underdense amorphous InGaZnO$_4$ of density 5.24 g/cm³, Zn atom (bonded to 5 O; 3.76 Å from the defect) at an O vacancy holding one H (charge -1; as H on metal; the missing O was bonded to 1 In, 2 Ga and 1 Zn; nearest metals Zn at 1.6 Å, In at 2.0 Å, Ga at 2.3 Å, In at 3.2 Å and Ga at 3.4 Å) by r2SCAN meta-GGA (remark: not checked against measurements; a learned potential made the glass; it may ionize in a larger cell; metals trap two of the electrons, and in HSE06 such forms are almost never as stable as charge +1; without the cell's charged background, about 0.2 eV higher per unit of positive charge; with the core hole its sign may differ) => initial-state Zn 1s core-level shift (CLS) from the mean Zn binding energy in the defect-free film -0.56 eV, Zn 1s binding energy shift in the initial-state approximation, relative to the same atom without the defect -0.11 eV